gas-phase silylation CoCp2 + SiH4 → Co(SiH3)Cp + CpH by transition-state theory with Eckart tunneling on ωB97M-V//ωB97X-D3(BJ) (remark: not checked against measurements; part of the path wasn't followed, so the barrier may be higher; needs a change of spin, so may be far slower) => decadic logarithm of the limiting high-pressure rate coefficient k∞ (cm³ molecule⁻¹ s⁻¹) for reaction on the doublet surface at 100 °C -32.3, decadic logarithm of the limiting high-pressure rate coefficient k∞ (cm³ molecule⁻¹ s⁻¹) for reaction on the doublet surface at 200 °C -28.2, decadic logarithm of the limiting high-pressure rate coefficient k∞ (cm³ molecule⁻¹ s⁻¹) for reaction on the doublet surface at 300 °C -25.5, decadic logarithm of the limiting high-pressure rate coefficient k∞ (cm³ molecule⁻¹ s⁻¹) for reaction on the doublet surface at 400 °C -23.6
substitutional Hf at the Ti site 4.0 Å below the Al-terminated Al₃Ti(110) surface by rev-vdW-DF2 (remark: this method missed its lab check on pure metals; run without spin, though it may be magnetic) => substitution energy of Hf for Ti relative to bulk Hf and bulk Ti 0.12 eV
initially clean Si(100)-p(2×2) (asymmetric dimers) with 5.1 HF/nm² added, recoil ejection of H from the surface, outermost H atom with 1 H-Si bond to the surface, 3.707 eV recoil along the outward surface normal, 1.18 nm² cell, 0 K, single trajectory by r2SCAN molecular dynamics => E⊥(H) at t = 2.14 fs 2.57 eV, E⊥(H) at t = 4.98 fs 1.12 eV, E⊥(H) at t = 9.32 fs 0.48 eV, E⊥(H) at t = 15.59 fs 0.23 eV
amorphous In-Ga-Zn oxide (In:Ga:Zn = 5:1:6), O atom (bonded to 1 In, 1 Ga and 2 Zn; 2.42 Å from the defect) at an O vacancy (charge +2; the missing O was bonded to 2 In and 2 Zn; nearest metals Zn at 2.3 Å, In at 2.4 Å, Zn at 2.5 Å, In at 2.6 Å and Zn at 3.0 Å) by LAK on r2SCAN geometries (remark: such values missed their lab check; a learned potential made the glass; the sign means little, as η is near 1) => ¹⁷O NMR quadrupolar coupling parameter C_Q 2.47 MHz